Computed values

Formula	System	Functional	Remark	Result
free-standing HfO2 slab (parent phase: monoclinic P21/c, orientation: (011), cation layers: 8)	before adsorption	one-shot HSE06 on r2SCAN+rVV10 orbitals and geometries	this method missed its lab check; the k-mesh can miss a band edge	bulk-referenced ionization potential (average of the two surfaces) 7.10 eV
unsupported 6-cation-layer (100) slab cleaved from ferroelectric o-Hf0.5Zr0.5O2 (Pca21)	c-axis polarization, plane-by-plane Hf/Zr alternation, top and bottom each with 1 × (2 F in place of one O) per 26 Å² cell	one-shot HSE06 on r2SCAN+rVV10 orbitals and geometries	not checked against measurements; the k-mesh can miss a band edge	ionization energy at the positive polar face 8.90 eV; VBM depth below the vacuum level of the negative polar face 9.09 eV; Eea (positively polarised face) 3.10 eV; Eea (negatively polarised face) 3.29 eV; calculated E_gap (counting any surface states) 5.80 eV